an SnS-type monolayer of PbSnSe2 (Sn and Se above, Pb and Se below), uniform polarization reversal at fixed lattice, s is the path length over all atoms; r2SCAN+rVV10 (remark: not checked against measurements); E(s = 0.12 Å) − E$_{initial}$ 6.5 meV per 4-atom cell; E(s = 0.21 Å) − E$_{initial}$ 11.8 meV per 4-atom cell; E(s = 0.31 Å) − E$_{initial}$ 13.5 meV per 4-atom cell; E(s = 0.37 Å) − E$_{initial}$ 13.1 meV per 4-atom cell; E(s = 0.42 Å) − E$_{initial}$ 11.8 meV per 4-atom cell; E(s = 0.47 Å) − E$_{initial}$ 9.0 meV per 4-atom cell